DFT results

compound  symmetry  case  method  remark  result
Cr3C2  Cmcm  -1.2% uniaxial strain parallel to [010]  TPSS  -  mean density of states in a window of roughly ±0.2 eV centred on EF 0.750 states/eV per atom
VMn2Ge  P4/mmm  biaxial ε∥ = +2.4%, (100) plane  AM05  -  mean density of states in a window of roughly ±0.2 eV centred on EF 0.814 states/eV per atom; average vF 2.224 10⁵ m/s; spin polarisation of the electronic states near the Fermi level -70.47 %; largest local magnetic moment (spin contribution) 0.678 μB
CuAu5In2  Pmm2  -1% biaxial strain in the (010) plane  r²SCAN  doubtful: the k-mesh, or the interpolation on it, may be too coarse  mean density of states in a window of roughly ±0.2 eV centred on EF 0.315 states/eV per atom
CoAg3Sn4  P-3m1  -  r²SCAN  -  mean density of states in a window of roughly ±0.2 eV centred on EF 0.401 states/eV per atom